DFT results

orthorhombic SnS [No. 62], Ca on the Sn site, 1 out of 16 by r2SCAN -> substitution energy -3.27 eV
Na2In2SiS6 [Cc], Sb substituting for S (site 1 of 6), 1 in 24 by r2SCAN -> substitution energy 2.49 eV
Hg3Zn3S4Se2 [No. 25], Cu on the Zn site (site 3 of 3), 1 out of 6 by r2SCAN+rVV10 -> substitution energy 1.68 eV
CrSnO2 [R-3m], N substituting for O, 1 in 14 by HSE06 (remark: doubtful) -> substitution energy 3.38 eV
Al3B2As5 [No. 119], Ga on the B site, 1 out of 10 by r2SCAN+SOC (remark: doubtful: it includes the strain energy of another functional's geometry) -> substitution energy -1.49 eV
Ba3SrTa2O9 [No. 164], S on the O site (6-fold site), 1 out of 27 by HSE06 (remark: doubtful: it includes the strain energy of another functional's geometry) -> substitution energy 2.65 eV
tetragonal Cu2CdGeSe4, Mo on the Ge site, 1 out of 5 by PET-OMat-S (machine-learned potential) -> substitution energy 1.05 eV
BaGe7P12 [No. 148], Sb on the Ge site (6-fold site), 1 out of 14 by HSE06 -> substitution energy 0.88 eV
ZrInTe [P4/nmm], P substituting for Te, 1 in 8 by PET-OMAD-S (machine-learned potential) -> substitution energy 0.42 eV
Sr2MgTeO6 [No. 12], Bi on the Sr site, 1 out of 6 by HSE06 (remark: doubtful: it includes the strain energy of another functional's geometry) -> substitution energy 6.92 eV
thortveitite-type In2Ge2O7, Pd on the Ge site, 1 out of 6 by r2SCAN -> substitution energy 6.47 eV
Y5Ge3 [No. 193], La on the Y site (8-fold site), 1 out of 20 by PET-OMAD-S (machine-learned potential) -> substitution energy 0.65 eV
CaAg3Ga2 [No. 191], Si on the Ga site, 1 out of 12 by r2SCAN+D4 -> substitution energy 0.58 eV
Sc2Cu2Zn3 [No. 12], Al on the Zn site (12-fold site), 1 out of 12 by HSE06 -> substitution energy -0.26 eV
Mg5VO6 [No. 12], N on the O site (site 2 of 2), 1 out of 18 by r2SCAN+D3(BJ) (remark: doubtful: it includes the strain energy of another functional's geometry) -> substitution energy 3.42 eV
In2Si2O7 [No. 227], Cd on the In site, 1 out of 8 by r2SCAN+rVV10 -> substitution energy 2.70 eV